DFT results

* [Ge(H$_{3}$SiO$_{4}$)$_{2}$(OH)$_{3}$]- in aqueous media, trigonal bipyramidal, singlet, ligand bound by 2 O, protonated at O ×6; ligand, in any protonation state: silicate: ωB97M-V/SMD//B3LYP-D4 with no outer waters IAO net charge q(Ge) 1.73 e, average H$_{3}$SiO$_{4}$ ligand charge (IAO) -0.65 e, average net charge per OH⁻ ligand from IAO population analysis -0.48 e, most positive IAO partial charge among the hydrogen atoms 0.421 e
* [Ge(C$_{2}$O$_{4}$)$_{3}$]²⁻(aq), octahedral, singlet, ligand bound by 6 carboxyl O; ligand, in any protonation state: oxalate: ωB97M-V/SMD//B3LYP-D4 with no outer waters IAO net charge q(Ge) 1.73 e, mean intrinsic atomic orbital charge per oxalate ligand -1.24 e